First-principles data

PBEsol predicts that the lanthanum chromium chloride LaCrCl$_6$ (space group Fm$\bar{3}$m) has an atomic volume of 32.2 Å3/atom.
vdW-DF2 predicts that the (001) facet of Sc-Ru-Ag compound Sc$_6$Ru$_5$Ag (space group Immm) (6.7 Å thin film) has a N(E) within ~0.2 eV of E$_F$ of 0.938 states/eV per atom.
PET-OMAD-S+D3(BJ) (machine-learned potential) predicts that a (100)-oriented Hg$_2$STe$_2$Zn surface (space group I$\bar{4}$m2) (10.9 Å thin film) has a surface energy per unit area of 0.45 J/m^2.
r2SCAN predicts that the scandium cobalt telluride Sc$_5$Co$_2$Te (space group Fmmm) has a lattice parameter along the a axis of 9.665 Å, a cell length b of 9.668 Å and a unit-cell parameter c of 13.60 Å.
PBEsol gives FePt5 (space group P-62m) a N(E) within ~0.2 eV of E$_F$ of 1.011 states/eV per atom, a spin polarization near the Fermi level of 1.70 %, an arithmetic mean of the Voigt and Reuss shear moduli of 77.91 GPa, an E$_{Hill}$ of 212.8 GPa, an elastic tensor component C$_{11}$ of 387.4 GPa and an elastic tensor component C$_{12}$ of 204.2 GPa.
r2SCAN gives the (101) facet of Au-In compound Au$_2$In (space group I4/mcm) (9.1 Å thin film) a N(E) within ~0.2 eV of E$_F$ of 0.329 states/eV per atom.
HSE06 gives Nb incorporated on the Hf sublattice in Hf-Rh-Cu-Al compound HfRhCuAl (space group F$\bar{4}$3m) (substitution level 1/8) (remark: doubtful: it includes the strain energy of another functional's geometry) a substitutional energy of 0.83 eV.
revTPSS gives the barium iridium oxide Ba$_3$IrO$_6$ (space group C2/m) (remark: doubtful: it includes the strain energy of another functional's geometry) an enthalpy of formation of -2.00 eV atom⁻¹.
r²SCAN+SOC gives C$_4$MoSi$_2$W (space group P3m1) (remark: doubtful: it includes the strain energy of another functional's geometry) an enthalpy of formation of 0.13 eV atom⁻¹.
r2SCAN gives the (10$\bar{1}$0) facet of La-Ir-Sn compound LaIrSn (space group P$\bar{6}$2m) (12.9 Å thin film) a surface energy per unit area of 1.14 J/m^2.
r2SCAN gives the neutral In self-interstitial in AlAsIn$_2$Sb$_2$ (space group I$\bar{4}$m2) (30-atom host supercell, chemical potentials taken from the elemental phases) a defect formation energy of 2.33 eV.
r2SCAN predicts that Ag substituting for Ca in CaSnO3 (space group R-3) (1 in 8) has a substitutional energy of 7.36 eV.
PBEsol predicts that AlGa$_3$Ge$_2$O$_{10}$ (space group Cm) has an atomic volume of 10.6 Å3/atom.
HSE06@PBE gives a (100)-oriented ordered Ga$_{0.8}$Al$_{0.2}$As surface (space group Imm2) (8.1 Å thin film) a calculated band gap E$_g$ of 1.69 eV. As measured, Ga0.8Al0.2As (alloy, F-43m) has a band gap of 1.7 eV (film, host layers of quantum well solar cell).
HISS predicts that a neutral vacant Cl site (site 3 of 3) in tantalum(IV) chloride (TaCl$_4$) (space group C2/m) (40-atom host supercell) has a calculated energy gap between occupied and unoccupied states of 1.206 eV, a net spin magnetic moment per cell of 1 Bohr magnetons and a largest on-site spin moment of 0.429 Bohr magnetons.
HISS gives the magnesium manganese tin oxide MgMn$_2$SnO$_6$ (space group R3) (remark: doubtful) a calculated largest energy gap near the Fermi level of 1.745 eV.